Relaxed structures from a DFT study of Mn substituting for Al at the Σ11 (113)[1-10] symmetric tilt grain boundary in L12 Al3Sc

They can include metastable forms and reference structures, such as a clean host or a free molecule. Learned potentials proposed many of the starting structures, and made any amorphous part.

A periodic cell (Al131MnSc44, net moment 4.2 μB), relaxed in r2SCAN with the first 24 atoms held:
176
Lattice="11.5587 0 0 -2.8897 9.5839 0 0 0 27.6791" pbc="T T T"
Al 4.335 4.705 0
Al 10.114 4.705 0
Sc 1.445 4.833 0
Sc 7.224 4.833 0
Al 0.033 9.565 0
Al 2.856 9.565 0
Al 5.812 9.565 0
Al 8.636 9.565 0
Al -0.01 2.573 1.354
Al 2.9 2.573 1.354
Al 5.769 2.573 1.354
Al 8.679 2.573 1.354
Al 1.445 7.404 1.386
Al 7.224 7.404 1.386
Sc -1.445 7.397 1.471
Sc 4.335 7.397 1.471
Sc -1.445 7.397 26.208
Sc 4.335 7.397 26.208
Al -0.01 2.573 26.325
Al 2.9 2.573 26.325
Al 5.769 2.573 26.325
Al 8.679 2.573 26.325
Al 1.445 7.404 26.293
Al 7.224 7.404 26.293
Sc 4.332 0.412 2.615
Sc 10.111 0.412 2.615
Al 1.443 0.466 2.559
Al 7.222 0.467 2.56
Al 0.006 5.191 2.555
Al 2.881 5.191 2.552
Al 5.785 5.19 2.554
Al 8.66 5.191 2.554
Sc 1.442 3.049 3.835
Sc 7.222 3.049 3.836
Al 10.111 3.049 3.812
Al 4.332 3.05 3.808
Al 0 7.845 3.853
Al 2.885 7.846 3.854
Al 5.778 7.846 3.853
Al 8.663 7.846 3.853
Sc -1.45 5.661 5.042
Sc 4.33 5.661 5.043
Al 7.22 5.668 5.047
Al -0.003 0.877 5.066
Al 2.882 0.875 5.068
Al 5.78 0.875 5.069
Al 8.661 0.877 5.07
Al 1.44 5.669 5.052
Al -0.011 3.493 6.304
Al 2.88 3.494 6.298
Al 5.775 3.494 6.305
Al 8.661 3.496 6.312
Al -1.45 8.277 6.312
Sc 1.442 8.284 6.31
Al 4.329 8.279 6.311
Sc 7.218 8.28 6.309
Sc 1.438 1.313 7.533
Al 4.33 1.314 7.532
Sc 7.216 1.312 7.539
Al 10.105 1.319 7.526
Al -0.011 6.1 7.537
Al 2.886 6.104 7.538
Al 5.769 6.096 7.537
Al 8.665 6.096 7.535
Al 1.432 3.928 8.791
Sc 4.307 3.926 8.758
Al 7.19 3.932 8.834
Sc 10.1 3.932 8.803
Al -0.007 8.717 8.77
Al 2.885 8.718 8.779
Al 5.769 8.717 8.772
Al 8.665 8.724 8.768
Al -0.01 1.748 9.987
Al 8.657 1.744 9.989
Al 2.877 1.754 9.987
Al 5.775 1.793 10.014
Al -1.451 6.539 10.033
Sc 1.436 6.549 10.005
Sc 7.234 6.573 9.984
Al 4.348 6.504 10.053
Sc -1.451 9.179 11.224
Sc 4.331 9.178 11.224
Al -0.003 4.402 11.284
Al 2.909 4.401 11.277
Mn 5.769 4.394 11.297
Al 8.599 4.4 11.284
Al 1.442 9.132 11.27
Al 7.213 9.123 11.291
Al 1.42 2.195 12.439
Sc 4.298 2.172 12.396
Al 7.187 2.219 12.436
Sc 10.094 2.195 12.37
Al -0.01 7.015 12.484
Al 2.891 7.019 12.48
Al 5.77 6.965 12.46
Al 8.668 7.01 12.484
Al 0.031 0.027 13.841
Al 2.849 0.014 13.841
Al 5.82 0.015 13.84
Al 8.629 0.017 13.833
Sc 1.447 4.763 13.834
Al -1.44 4.886 13.835
Al 4.363 4.881 13.795
Sc 7.246 4.754 13.884
Al 1.461 2.18 15.21
Al 7.242 2.173 15.224
Al -0.002 7.013 15.19
Al 2.913 7.01 15.183
Al 5.779 7.018 15.187
Al 8.686 7.01 15.196
Sc 4.356 2.186 15.309
Sc 10.124 2.194 15.309
Al 0.022 4.394 16.39
Al 2.896 4.394 16.382
Al 5.796 4.397 16.394
Al 8.672 4.396 16.403
Al 1.452 9.118 16.396
Al 7.23 9.119 16.391
Sc -1.44 9.174 16.454
Sc 4.341 9.172 16.456
Al 4.345 6.537 17.647
Al 0.012 1.743 17.689
Al 2.895 1.74 17.687
Al 5.792 1.742 17.693
Al 8.675 1.741 17.691
Al -1.436 6.537 17.65
Sc 1.455 6.536 17.669
Sc 7.232 6.537 17.677
Al 1.454 3.919 18.886
Sc 4.342 3.925 18.878
Al 7.233 3.92 18.893
Sc 10.124 3.925 18.879
Al 0.009 8.709 18.905
Al 2.893 8.71 18.906
Al 5.789 8.71 18.907
Al 8.672 8.711 18.906
Sc 1.452 1.306 20.143
Sc 7.231 1.305 20.145
Al 0.005 6.093 20.141
Al 2.898 6.093 20.141
Al 5.784 6.093 20.143
Al 8.678 6.093 20.145
Al 4.342 1.312 20.151
Al 10.121 1.313 20.152
Al 0.004 3.491 21.372
Al 2.897 3.49 21.372
Al 5.783 3.49 21.374
Al 8.676 3.491 21.375
Al -1.439 8.271 21.365
Sc 1.45 8.277 21.372
Al 4.34 8.271 21.365
Sc 7.229 8.278 21.373
Al 0.008 0.873 22.61
Al 2.892 0.873 22.61
Al 5.787 0.873 22.61
Al 8.671 0.873 22.611
Sc -1.44 5.659 22.638
Al 1.449 5.665 22.628
Sc 4.338 5.659 22.637
Al 7.229 5.664 22.629
Sc 1.448 3.047 23.843
Sc 7.227 3.046 23.843
Al 0.005 7.843 23.826
Al 2.89 7.842 23.826
Al 5.784 7.843 23.826
Al 8.67 7.842 23.826
Al 4.337 3.048 23.868
Al 10.116 3.048 23.869
Sc 4.337 0.411 25.063
Sc 10.116 0.411 25.063
Al 1.447 0.466 25.121
Al 7.226 0.466 25.122
Al 0.01 5.189 25.125
Al 2.883 5.189 25.125
Al 5.789 5.188 25.125
Al 8.662 5.189 25.125

A slab (Al131MnSc44, net moment 3.4 μB), relaxed in r2SCAN with the first 24 atoms held:
176
Lattice="11.5587 0 0 -2.8897 9.5839 0 0 0 39.16" pbc="T T F"
Sc -1.445 7.403 18.724
Sc 4.334 7.403 18.724
Al -0.007 2.579 18.839
Al 2.896 2.579 18.839
Al 5.773 2.579 18.839
Al 8.675 2.579 18.839
Al 1.444 7.412 18.81
Al 7.224 7.412 18.81
Al 4.334 4.71 20.189
Al 10.114 4.71 20.189
Sc 1.444 4.84 20.193
Sc 7.224 4.84 20.193
Al 0.034 9.574 20.193
Al 2.855 9.574 20.193
Al 5.814 9.574 20.193
Al 8.635 9.574 20.193
Al -0.008 2.581 21.546
Al 2.897 2.581 21.546
Al 5.772 2.581 21.546
Al 8.677 2.581 21.546
Al 1.444 7.412 21.581
Al 7.224 7.412 21.581
Sc -1.445 7.401 21.663
Sc 4.334 7.401 21.663
Sc 1.446 4.729 6.496
Sc 7.225 4.729 6.496
Al -1.443 4.984 6.55
Al 4.336 4.984 6.55
Al 0.082 9.556 6.59
Al 2.809 9.558 6.589
Al 5.861 9.556 6.59
Al 8.589 9.558 6.589
Al 1.445 2.105 7.559
Al 7.225 2.105 7.559
Al 0.026 6.993 7.623
Al 2.865 6.992 7.622
Al 5.806 6.993 7.623
Al 8.645 6.992 7.622
Sc 4.335 2.245 7.659
Sc 10.115 2.245 7.659
Al 0 4.365 8.936
Al 2.891 4.365 8.938
Al 5.779 4.365 8.936
Al 8.67 4.365 8.937
Sc -1.444 9.122 8.988
Sc 4.335 9.122 8.988
Al 1.446 9.155 8.992
Al 7.225 9.155 8.992
Al 2.878 1.759 10.15
Al 8.658 1.759 10.149
Al -1.444 6.514 10.123
Al 4.335 6.514 10.123
Al 0.013 1.76 10.151
Al 5.792 1.76 10.151
Sc 1.446 6.52 10.216
Sc 7.225 6.52 10.216
Al 1.446 3.928 11.433
Sc 4.335 3.929 11.42
Al 7.225 3.928 11.433
Sc 10.114 3.929 11.42
Al -0.005 8.706 11.429
Al 2.897 8.706 11.429
Al 5.775 8.706 11.429
Al 8.676 8.706 11.429
Sc 1.445 1.319 12.645
Al 4.335 1.313 12.64
Sc 7.225 1.319 12.645
Al 10.114 1.313 12.64
Al -0.005 6.099 12.666
Al 2.896 6.099 12.666
Al 5.774 6.099 12.666
Al 8.676 6.1 12.666
Al -0.004 3.492 13.894
Al 2.894 3.492 13.894
Al 5.776 3.492 13.894
Al 8.673 3.492 13.894
Al -1.445 8.284 13.896
Sc 1.445 8.288 13.885
Al 4.335 8.284 13.896
Sc 7.224 8.288 13.885
Al 0.002 0.883 15.119
Al 2.887 0.883 15.12
Al 5.781 0.883 15.119
Al 8.667 0.883 15.119
Al 1.445 5.67 15.141
Al 7.225 5.67 15.141
Sc -1.444 5.663 15.163
Sc 4.335 5.663 15.163
Al 0.002 7.85 16.343
Al 2.887 7.85 16.342
Al 5.782 7.85 16.343
Al 8.666 7.85 16.343
Sc 1.445 3.052 16.357
Al 4.335 3.052 16.385
Sc 7.224 3.052 16.358
Al 10.114 3.052 16.385
Sc 4.334 0.419 17.575
Sc 10.113 0.419 17.576
Al 1.445 0.471 17.634
Al 7.224 0.471 17.634
Al 0.01 5.196 17.64
Al 2.88 5.196 17.641
Al 5.789 5.196 17.64
Al 8.659 5.196 17.641
Al 0.009 5.197 22.747
Al 2.879 5.199 22.746
Al 5.789 5.198 22.746
Al 8.659 5.198 22.747
Sc 4.334 0.42 22.805
Sc 10.114 0.42 22.805
Al 1.445 0.47 22.756
Al 7.224 0.47 22.755
Sc 1.445 3.054 24.021
Al 4.335 3.054 24.007
Sc 7.224 3.053 24.021
Al 10.114 3.051 24.008
Al 0.002 7.856 24.052
Al 2.888 7.854 24.05
Al 5.781 7.853 24.05
Al 8.666 7.855 24.051
Sc -1.445 5.666 25.23
Al 1.449 5.674 25.238
Sc 4.335 5.669 25.232
Al 7.22 5.673 25.239
Al 0.002 0.878 25.262
Al 2.887 0.877 25.262
Al 5.783 0.877 25.265
Al 8.665 0.879 25.265
Al 0.001 3.489 26.488
Al 2.883 3.497 26.489
Al 5.788 3.496 26.491
Al 8.667 3.488 26.489
Al -1.445 8.283 26.517
Sc 1.452 8.286 26.514
Al 4.335 8.278 26.523
Sc 7.216 8.289 26.515
Sc 1.445 1.322 27.735
Al 4.339 1.3 27.719
Sc 7.225 1.309 27.745
Al 10.109 1.313 27.728
Al 0.011 6.088 27.71
Al 8.658 6.087 27.709
Al 2.916 6.098 27.77
Al 5.755 6.098 27.769
Sc 4.334 3.876 28.922
Sc 10.114 3.913 28.936
Al 1.445 3.905 29.026
Al 7.224 3.904 29.025
Al 0.015 8.736 28.991
Al 2.913 8.683 29.046
Al 5.756 8.686 29.045
Al 8.653 8.739 28.993
Al -0.002 1.756 30.215
Al 2.887 1.754 30.218
Al 5.781 1.753 30.219
Al 8.67 1.755 30.216
Al -1.446 6.549 30.151
Sc 1.397 6.512 30.165
Mn 4.336 6.5 30.201
Sc 7.271 6.516 30.161
Al -0.027 4.38 31.536
Al 2.925 4.398 31.493
Al 5.737 4.41 31.49
Al 8.704 4.393 31.531
Sc -1.444 9.217 31.471
Al 1.441 9.084 31.581
Al 7.229 9.097 31.57
Sc 4.334 9.285 31.565
Al 2.972 6.966 32.513
Al 5.707 6.975 32.517
Al 1.452 2.382 32.592
Al 7.216 2.432 32.602
Al -0.083 6.944 32.563
Al 8.742 6.955 32.566
Sc 4.339 2.118 32.659
Sc 10.107 2.125 32.657

A slab (Al131MnSc44, net moment 4.1 μB), relaxed in r2SCAN with the first 24 atoms held:
176
Lattice="11.5587 0 0 -2.8897 9.5839 0 0 0 39.16" pbc="T T F"
Sc -1.445 7.403 18.724
Sc 4.334 7.403 18.724
Al -0.007 2.579 18.839
Al 2.896 2.579 18.839
Al 5.773 2.579 18.839
Al 8.675 2.579 18.839
Al 1.444 7.412 18.81
Al 7.224 7.412 18.81
Al 4.334 4.71 20.189
Al 10.114 4.71 20.189
Sc 1.444 4.84 20.193
Sc 7.224 4.84 20.193
Al 0.034 9.574 20.193
Al 2.855 9.574 20.193
Al 5.814 9.574 20.193
Al 8.635 9.574 20.193
Al -0.008 2.581 21.546
Al 2.897 2.581 21.546
Al 5.772 2.581 21.546
Al 8.677 2.581 21.546
Al 1.444 7.412 21.581
Al 7.224 7.412 21.581
Sc -1.445 7.401 21.663
Sc 4.334 7.401 21.663
Sc 1.446 4.729 6.497
Sc 7.225 4.729 6.497
Al -1.444 4.984 6.55
Al 4.336 4.984 6.55
Al 0.082 9.556 6.59
Al 2.809 9.557 6.589
Al 5.861 9.556 6.59
Al 8.588 9.557 6.589
Al 1.445 2.104 7.559
Al 7.224 2.104 7.559
Al 0.026 6.992 7.623
Al 2.865 6.992 7.622
Al 5.805 6.992 7.623
Al 8.645 6.992 7.622
Sc 4.335 2.245 7.659
Sc 10.115 2.245 7.659
Al -0.001 4.364 8.936
Al 2.891 4.365 8.938
Al 5.779 4.364 8.936
Al 8.67 4.365 8.938
Sc -1.444 9.122 8.988
Sc 4.335 9.122 8.988
Al 1.445 9.155 8.992
Al 7.225 9.155 8.992
Al 2.878 1.759 10.149
Al 8.657 1.759 10.149
Al -1.444 6.513 10.123
Al 4.335 6.513 10.123
Al 0.013 1.759 10.151
Al 5.792 1.759 10.151
Sc 1.445 6.52 10.216
Sc 7.225 6.52 10.216
Al 1.445 3.928 11.433
Sc 4.335 3.929 11.42
Al 7.225 3.928 11.433
Sc 10.114 3.929 11.42
Al -0.005 8.706 11.428
Al 2.897 8.706 11.428
Al 5.774 8.706 11.428
Al 8.676 8.706 11.428
Sc 1.445 1.319 12.644
Al 4.335 1.313 12.64
Sc 7.224 1.319 12.644
Al 10.114 1.313 12.64
Al -0.005 6.099 12.665
Al 2.896 6.099 12.666
Al 5.774 6.099 12.666
Al 8.676 6.099 12.666
Al -0.003 3.491 13.894
Al 2.894 3.491 13.894
Al 5.776 3.491 13.894
Al 8.673 3.491 13.894
Al -1.445 8.284 13.896
Sc 1.445 8.287 13.885
Al 4.335 8.284 13.896
Sc 7.224 8.287 13.885
Al 0.002 0.883 15.119
Al 2.887 0.883 15.119
Al 5.781 0.883 15.119
Al 8.666 0.883 15.119
Al 1.445 5.669 15.141
Al 7.225 5.669 15.141
Sc -1.444 5.663 15.162
Sc 4.335 5.663 15.163
Al 0.002 7.85 16.343
Al 2.887 7.85 16.342
Al 5.782 7.85 16.343
Al 8.666 7.85 16.342
Sc 1.445 3.052 16.357
Al 4.335 3.052 16.385
Sc 7.224 3.052 16.358
Al 10.114 3.052 16.385
Sc 4.334 0.419 17.575
Sc 10.113 0.418 17.575
Al 1.445 0.47 17.633
Al 7.224 0.47 17.633
Al 0.009 5.196 17.64
Al 2.88 5.196 17.641
Al 5.789 5.196 17.64
Al 8.659 5.196 17.641
Al 0.01 5.197 22.747
Al 2.879 5.198 22.747
Al 5.789 5.197 22.746
Al 8.659 5.197 22.746
Sc 4.334 0.42 22.809
Sc 10.115 0.419 22.805
Al 1.445 0.469 22.756
Al 7.224 0.47 22.753
Sc 1.445 3.049 24.021
Al 4.335 3.055 24.004
Sc 7.224 3.052 24.024
Al 10.115 3.052 24.006
Al 5.781 7.854 24.049
Al 8.668 7.855 24.049
Al 0.001 7.854 24.051
Al 2.887 7.854 24.05
Sc -1.446 5.668 25.231
Al 1.444 5.675 25.228
Sc 4.335 5.668 25.237
Al 7.225 5.676 25.227
Al 0.004 0.877 25.263
Al 2.89 0.881 25.27
Al 5.781 0.881 25.266
Al 8.67 0.878 25.256
Al 0.004 3.493 26.491
Al 2.885 3.49 26.489
Al 5.785 3.493 26.494
Al 8.666 3.496 26.492
Al -1.445 8.28 26.522
Sc 1.445 8.297 26.514
Al 4.334 8.278 26.525
Sc 7.223 8.291 26.512
Sc 1.446 1.319 27.739
Sc 7.244 1.314 27.711
Al 10.117 1.319 27.724
Al 0.006 6.092 27.714
Al 2.876 6.103 27.711
Al 5.792 6.091 27.716
Al 8.66 6.088 27.719
Al 4.357 1.326 27.772
Sc 4.312 3.943 28.916
Sc 10.108 3.911 28.94
Al 1.436 3.898 29.029
Al 0.01 8.733 28.998
Al 5.791 8.736 29.01
Al 8.659 8.731 29.004
Al 2.881 8.771 29.028
Al 7.2 3.866 29.058
Mn 5.753 1.749 30.249
Al 8.626 1.749 30.223
Al -0.007 1.754 30.217
Al 2.922 1.763 30.226
Al -1.442 6.544 30.155
Sc 1.446 6.51 30.156
Al 4.33 6.546 30.156
Sc 7.225 6.506 30.168
Al 5.752 4.332 31.485
Al -0.03 4.386 31.528
Al 2.908 4.372 31.52
Al 8.691 4.383 31.537
Al 1.468 9.114 31.539
Sc -1.443 9.22 31.488
Sc 4.357 9.178 31.528
Al 7.232 9.071 31.603
Al 7.224 2.336 32.566
Al 1.433 2.366 32.594
Al 2.947 6.934 32.569
Al 5.696 6.879 32.567
Al 8.769 6.947 32.558
Al -0.054 6.975 32.562
Sc 4.309 2.117 32.72
Sc 10.109 2.119 32.663

A slab (Al131MnSc44, net moment 4.2 μB), relaxed in r2SCAN with the first 24 atoms held:
176
Lattice="11.5587 0 0 -2.8897 9.5839 0 0 0 39.16" pbc="T T F"
Sc -1.445 7.403 18.724
Sc 4.334 7.403 18.724
Al -0.007 2.579 18.839
Al 2.896 2.579 18.839
Al 5.773 2.579 18.839
Al 8.675 2.579 18.839
Al 1.444 7.412 18.81
Al 7.224 7.412 18.81
Al 4.334 4.71 20.189
Al 10.114 4.71 20.189
Sc 1.444 4.84 20.193
Sc 7.224 4.84 20.193
Al 0.034 9.574 20.193
Al 2.855 9.574 20.193
Al 5.814 9.574 20.193
Al 8.635 9.574 20.193
Al -0.008 2.581 21.546
Al 2.897 2.581 21.546
Al 5.772 2.581 21.546
Al 8.677 2.581 21.546
Al 1.444 7.412 21.581
Al 7.224 7.412 21.581
Sc -1.445 7.401 21.663
Sc 4.334 7.401 21.663
Sc 1.436 4.724 6.495
Sc 7.223 4.73 6.49
Al -1.444 4.968 6.542
Al 4.333 4.987 6.543
Mn -2.86 9.526 6.51
Al 0.078 9.559 6.6
Al 2.816 9.561 6.589
Al 5.883 9.57 6.554
Al 1.443 2.112 7.621
Al 7.233 2.108 7.585
Al 0.007 6.99 7.599
Al 2.861 6.994 7.612
Al 5.808 7.004 7.604
Al 8.652 6.968 7.647
Sc 10.121 2.238 7.656
Sc 4.35 2.256 7.663
Al -0.002 4.361 8.937
Al 2.887 4.365 8.931
Al 5.779 4.373 8.931
Al 8.676 4.367 8.931
Al 7.24 9.146 8.938
Sc -1.434 9.119 9
Sc 4.336 9.12 8.987
Al 1.452 9.154 8.984
Al 8.666 1.75 10.149
Al 5.794 1.758 10.149
Al -1.443 6.507 10.131
Al 4.336 6.515 10.125
Al 0.014 1.75 10.151
Al 2.887 1.758 10.155
Sc 1.443 6.522 10.21
Sc 7.226 6.521 10.215
Al 1.447 3.924 11.429
Sc 4.338 3.927 11.414
Al 7.229 3.926 11.431
Sc 10.118 3.919 11.417
Al 0.001 8.704 11.429
Al 2.902 8.704 11.426
Al 5.785 8.71 11.419
Al 8.671 8.706 11.425
Sc 1.447 1.313 12.645
Al 4.338 1.313 12.644
Sc 7.226 1.317 12.643
Al 10.116 1.31 12.645
Al -0.002 6.094 12.664
Al 2.898 6.095 12.663
Al 5.776 6.099 12.663
Al 8.676 6.095 12.664
Al -0.001 3.49 13.893
Al 2.895 3.49 13.892
Al 5.778 3.49 13.894
Al 8.674 3.491 13.894
Al -1.443 8.28 13.893
Sc 1.448 8.285 13.882
Al 4.337 8.283 13.892
Sc 7.226 8.287 13.884
Al 0.003 0.882 15.12
Al 2.889 0.881 15.12
Al 5.782 0.883 15.119
Al 8.667 0.882 15.119
Al 1.447 5.667 15.139
Al 7.225 5.668 15.14
Sc -1.443 5.662 15.161
Sc 4.336 5.662 15.161
Al 0.004 7.849 16.341
Al 5.782 7.85 16.342
Al 8.667 7.849 16.341
Al 2.888 7.85 16.341
Sc 1.446 3.052 16.357
Al 4.336 3.051 16.385
Sc 7.225 3.052 16.359
Al 10.115 3.051 16.385
Sc 4.334 0.418 17.576
Sc 10.114 0.418 17.576
Al 1.445 0.47 17.633
Al 7.224 0.47 17.633
Al 0.01 5.195 17.64
Al 2.881 5.196 17.64
Al 5.789 5.195 17.64
Al 8.66 5.196 17.641
Al 0.009 5.197 22.746
Al 2.88 5.197 22.745
Al 5.789 5.197 22.746
Al 8.659 5.197 22.745
Sc 4.335 0.42 22.807
Sc 10.114 0.42 22.807
Al 1.445 0.47 22.754
Al 7.224 0.47 22.754
Sc 1.445 3.051 24.02
Al 4.335 3.053 24.006
Sc 7.224 3.051 24.02
Al 10.114 3.053 24.007
Al 8.668 7.854 24.05
Al 0.001 7.854 24.05
Al 2.888 7.854 24.05
Al 5.78 7.854 24.05
Sc -1.445 5.668 25.232
Al 1.445 5.674 25.229
Sc 4.335 5.668 25.232
Al 7.224 5.674 25.229
Al 0.004 0.879 25.263
Al 2.886 0.88 25.264
Al 5.783 0.879 25.263
Al 8.665 0.88 25.264
Al 0.005 3.493 26.49
Al 2.885 3.493 26.49
Al 5.784 3.493 26.49
Al 8.665 3.493 26.49
Al -1.444 8.279 26.523
Sc 1.445 8.291 26.511
Al 4.335 8.279 26.523
Sc 7.224 8.291 26.511
Sc 1.445 1.318 27.739
Al 4.335 1.319 27.719
Sc 7.224 1.318 27.739
Al 10.114 1.319 27.719
Al 0.008 6.089 27.718
Al 2.884 6.089 27.718
Al 5.787 6.089 27.718
Al 8.663 6.089 27.717
Sc 4.334 3.908 28.937
Sc 10.114 3.908 28.937
Al 1.445 3.902 29.031
Al 7.224 3.902 29.03
Al 0.013 8.73 29.003
Al 2.877 8.73 29.004
Al 5.792 8.73 29.003
Al 8.657 8.73 29.004
Al 0 1.754 30.218
Al 2.889 1.753 30.22
Al 5.779 1.754 30.218
Al 8.669 1.753 30.219
Al -1.445 6.541 30.157
Sc 1.445 6.51 30.168
Al 4.335 6.541 30.157
Sc 7.224 6.509 30.168
Al -0.024 4.38 31.532
Al 2.914 4.38 31.531
Al 5.755 4.38 31.532
Al 8.694 4.38 31.531
Sc -1.445 9.216 31.492
Sc 4.335 9.216 31.492
Al 1.445 9.075 31.6
Al 7.224 9.075 31.6
Al 1.445 2.37 32.603
Al 7.225 2.37 32.603
Al -0.083 6.944 32.563
Al 2.973 6.943 32.561
Al 5.696 6.944 32.563
Al 8.752 6.943 32.561
Sc 4.335 2.117 32.66
Sc 10.114 2.117 32.66

A slab (Al131MnSc44, net moment 5 μB), relaxed in r2SCAN with the first 24 atoms held:
176
Lattice="11.5587 0 0 -2.8897 9.5839 0 0 0 39.16" pbc="T T F"
Sc -1.445 7.403 18.724
Sc 4.334 7.403 18.724
Al -0.007 2.579 18.839
Al 2.896 2.579 18.839
Al 5.773 2.579 18.839
Al 8.675 2.579 18.839
Al 1.444 7.412 18.81
Al 7.224 7.412 18.81
Al 4.334 4.71 20.189
Al 10.114 4.71 20.189
Sc 1.444 4.84 20.193
Sc 7.224 4.84 20.193
Al 0.034 9.574 20.193
Al 2.855 9.574 20.193
Al 5.814 9.574 20.193
Al 8.635 9.574 20.193
Al -0.008 2.581 21.546
Al 2.897 2.581 21.546
Al 5.772 2.581 21.546
Al 8.677 2.581 21.546
Al 1.444 7.412 21.581
Al 7.224 7.412 21.581
Sc -1.445 7.401 21.663
Sc 4.334 7.401 21.663
Sc 1.404 4.745 6.499
Sc 7.267 4.746 6.5
Al 8.751 0 6.579
Al -1.444 4.989 6.56
Al 0.081 9.552 6.591
Al 2.81 9.575 6.578
Al 8.589 9.563 6.59
Mn 4.338 5.02 6.681
Al 1.447 2.11 7.556
Al 7.225 2.11 7.562
Al 0.006 6.998 7.65
Al 2.825 7.006 7.593
Al 5.847 7.012 7.588
Al 8.665 7.002 7.645
Sc 4.331 2.216 7.7
Sc 10.119 2.255 7.66
Al 5.801 4.348 8.921
Al -0.002 4.369 8.945
Al 2.871 4.351 8.923
Al 8.672 4.367 8.946
Sc -1.444 9.137 8.993
Al 1.447 9.142 8.989
Sc 4.335 9.114 8.973
Al 7.224 9.153 8.983
Al 8.659 1.754 10.149
Al -1.444 6.519 10.132
Al 4.335 6.504 10.104
Al 0.01 1.761 10.154
Al 2.876 1.759 10.159
Al 5.796 1.752 10.155
Sc 1.446 6.519 10.223
Sc 7.224 6.52 10.22
Al 1.445 3.926 11.436
Sc 4.337 3.928 11.414
Al 7.225 3.924 11.432
Sc 10.113 3.925 11.422
Al -0.003 8.704 11.43
Al 2.9 8.702 11.426
Al 5.773 8.704 11.423
Al 8.673 8.706 11.427
Sc 1.444 1.315 12.645
Al 4.337 1.314 12.643
Sc 7.226 1.314 12.644
Al 10.113 1.311 12.642
Al -0.005 6.095 12.668
Al 2.897 6.095 12.667
Al 5.775 6.096 12.666
Al 8.674 6.096 12.667
Al -0.004 3.488 13.895
Al 2.896 3.488 13.893
Al 5.775 3.488 13.892
Al 8.673 3.487 13.895
Al -1.445 8.282 13.897
Sc 1.447 8.284 13.884
Al 4.335 8.281 13.895
Sc 7.223 8.285 13.883
Al 0.001 0.882 15.119
Al 2.888 0.881 15.12
Al 5.782 0.881 15.12
Al 8.667 0.881 15.12
Al 1.446 5.668 15.141
Al 7.224 5.668 15.14
Sc -1.444 5.661 15.162
Sc 4.335 5.662 15.161
Al 0.003 7.848 16.343
Al 2.887 7.849 16.343
Al 5.781 7.849 16.343
Al 8.665 7.848 16.343
Sc 1.445 3.05 16.358
Al 4.335 3.051 16.385
Sc 7.224 3.05 16.359
Al 10.114 3.051 16.387
Sc 4.334 0.418 17.576
Sc 10.113 0.418 17.576
Al 1.445 0.469 17.633
Al 7.224 0.47 17.634
Al 0.01 5.195 17.64
Al 2.881 5.196 17.64
Al 5.788 5.196 17.64
Al 8.659 5.196 17.641
Al 0.009 5.197 22.746
Al 2.879 5.197 22.746
Al 5.788 5.197 22.746
Al 8.659 5.197 22.746
Sc 4.334 0.419 22.807
Sc 10.114 0.419 22.807
Al 1.444 0.469 22.754
Al 7.224 0.469 22.754
Sc 1.444 3.051 24.02
Al 4.334 3.053 24.007
Sc 7.224 3.051 24.02
Al 10.114 3.053 24.007
Al 0.001 7.854 24.051
Al 2.887 7.853 24.05
Al 5.78 7.854 24.05
Al 8.667 7.853 24.05
Sc -1.445 5.667 25.232
Al 1.444 5.673 25.229
Sc 4.334 5.667 25.232
Al 7.223 5.673 25.229
Al 0.003 0.879 25.263
Al 2.885 0.879 25.264
Al 5.782 0.879 25.263
Al 8.665 0.879 25.264
Al 0.004 3.493 26.49
Al 2.884 3.492 26.49
Al 5.784 3.493 26.49
Al 8.664 3.492 26.49
Al -1.445 8.278 26.523
Sc 1.444 8.29 26.512
Al 4.334 8.278 26.523
Sc 7.223 8.29 26.512
Sc 1.444 1.317 27.739
Al 4.333 1.318 27.719
Sc 7.223 1.317 27.739
Al 10.113 1.318 27.719
Al 0.006 6.088 27.718
Al 2.882 6.088 27.718
Al 5.786 6.088 27.718
Al 8.662 6.088 27.718
Sc 4.333 3.907 28.937
Sc 10.112 3.907 28.937
Al 1.443 3.901 29.031
Al 7.223 3.901 29.031
Al 0.011 8.729 29.003
Al 2.876 8.729 29.004
Al 5.79 8.729 29.003
Al 8.655 8.729 29.004
Al -0.002 1.752 30.218
Al 2.888 1.752 30.219
Al 5.778 1.752 30.218
Al 8.667 1.752 30.219
Al -1.446 6.54 30.157
Sc 1.444 6.508 30.168
Al 4.333 6.54 30.158
Sc 7.223 6.508 30.168
Al -0.026 4.379 31.532
Al 2.913 4.379 31.531
Al 5.753 4.379 31.532
Al 8.692 4.379 31.531
Sc -1.446 9.215 31.493
Sc 4.333 9.215 31.493
Al 1.443 9.073 31.6
Al 7.223 9.073 31.601
Al 1.444 2.369 32.603
Al 7.223 2.369 32.603
Al -0.085 6.943 32.563
Al 2.971 6.942 32.561
Al 5.695 6.943 32.563
Al 8.751 6.942 32.561
Sc 4.333 2.116 32.66
Sc 10.112 2.116 32.66
